Computed values

With rVV10, we obtain for the (010) surface of ZrTiSi2 (space group P2_1/m) (3.7 Å film) (remark: doubtful: it includes the strain energy of another functional's geometry) a surface energy of 1.91 J/m2. Calculations on substitutional Mn on the Ni site (MnNi) in marcasite-type nickel diarsenide (12.5% Mn) with LDA yield a density of states within about 0.4 eV of the Fermi level of 0.343 states/eV per atom, a spin polarisation near the Fermi level of -1.13 %, a net spin moment of the cell of 0.801 μB and a largest spin moment on one atom of 0.888 μB. Calculations on the (110) surface of zinc blende gallium arsenide (space group F-43m) (16.3 Å film) with r2SCAN+D3(BJ)+SOC (remark: doubtful: it includes the strain energy of another functional's geometry) yield a surface energy of 0.85 J/m2. Experimentally, the (110) surface of GaAs (F-43m) has a surface energy of 0.76 J/m² (single crystal, (110) face, double cantilever beam). Calculations on a neutral missing Nb atom (VNb) in niobium monoxide (space group Pm-3m) (24-atom cell, O-rich) with r2SCAN yield a defect formation energy of -2.66 eV. With PBE0@PBE, we obtain for a sheet of BiSbTe3 (space group R3m) (1 layer) a calculated band gap of 1.78 eV. With PBEsol, we obtain for the (10-10) surface of w-aluminum nitride (5.4 Å film) an electron affinity of 3.21 eV. In the lab, AlN (P63mc) shows an electron affinity of 1.9 eV. With PBE+D3(BJ), we obtain for a sheet of Mg4H2O5 (space group P-3m1) (2 layers) a mean electron mass of 0.91 m_e. Calculations on substitutional Se on the Br site (SeBr) in cubic cesium hexabromostannate (16.7% Se) with SCAN yield a calculated widest gap near the Fermi level of 2.055 eV and a calculated gap between filled and empty levels of 0.000 eV. Calculations on the (10-10) surface of MnPtTe2 (space group P-3m1) (7.4 Å film) with PBE yield a net moment of 1.21 μB/atom. Calculations on a sheet of Nb3VS4Se4 with RPBE (remark: doubtful) yield a work function of 5.27 eV. With PBE, we obtain for Zn3CdSSeTe2 (space group Pmm2) an energy of formation of -0.55 eV/atom. Calculations on Na4CaCS (space group P-6m2) with LAK yield a density of states within about 0.4 eV of the Fermi level of 0.093 states/eV per atom.